First-principles data

Si(111), with one H on each top Si atom, reaction Si-H* + Si2Cl6 → Si-Si(SiCl3)Cl2* + HCl (ligand exchange on a hydrogen-ended surface; SiCl3 = trichlorosilyl), 1.15 nm² cell
functional: RPBE//r2SCAN+rVV10
remark: not checked against measurements
E(pre-reaction complex) − E(surface) − E(gas-phase reactant): 0.17 eV
net energy change from isolated reactants to isolated products: 1.27 eV
net energy change for adsorption plus surface reaction, starting from separated reactants and excluding product desorption: 1.31 eV
desorption energy of the gas-phase product: -0.04 eV

α-cristobalite SiO2(101) with 4.9 single silanols per nm², reaction O-WF5* + H2O → O-WF4(OH)* + HF (co-reactant's ligand exchange; following O-H* + WF6 → O-WF5* + HF; the grafted W is bonded to one O of the surface), 1.63 nm² cell
functional: r2SCAN+rVV10
remark: not checked against measurements
adsorption energy before reaction, E(adsorbed) − E(separated): -0.74 eV
E(separated products) − E(separated reactants): 0.11 eV
reaction energy for the lowest-energy site found, between separated reactants and separated products: -0.03 eV
E_rxn with the gaseous product still adsorbed, relative to the separated reactants: 0.01 eV
desorption energy of the gaseous product: 0.10 eV